Dissolved Rh in Ru2Al3 (space group I4/mmm) (rich limits set by the pure elements or spontaneous vacancies, ignoring other compounds) was studied in r2SCAN meta-GGA (remark: this method missed its lab check; this route is in doubt), where its equilibrium activation energy of diffusion by Ru vacancies, from its most stable site (Ru-rich) equals 5.80 eV, its equilibrium activation energy of diffusion by Al vacancies, from its most stable site (Ru-rich) equals 4.21 eV, its equilibrium activation energy of diffusion by Ru vacancies, from its most stable site (Al-rich) equals 3.89 eV and its equilibrium activation energy of diffusion by Al vacancies, from its most stable site (Al-rich) equals 8.67 eV. Within RPBE on r2SCAN geometries, dissolved Bi in RuAl (space group Pm-3m) (rich limits set by the pure elements or spontaneous vacancies, ignoring other compounds) (remark: the same calculation in r2SCAN missed its lab check; may not be converged with the cell's size; this route is in doubt) is found to have an equilibrium activation energy of diffusion by Ru vacancies, from its most stable site (Ru-rich) of 4.66 eV and an equilibrium activation energy of diffusion by Ru vacancies, from its most stable site (Al-rich) of 2.34 eV. Re solute in cubic RuSi (space group Pm$\bar{3}$m, #221) (Δμ$_i$ ≤ 0 and vacancy E$_f$ ≥ 0 as the only bounds on the rich limits, no limits from other compounds) was studied in r2SCAN meta-GGA (remark: this method missed its lab check), where its equilibrium activation energy of diffusion by Ru vacancies, from its most stable site (Ru-rich) equals 5.65 eV and its equilibrium activation energy of diffusion by Ru vacancies, from its most stable site (Si-rich) equals 5.38 eV.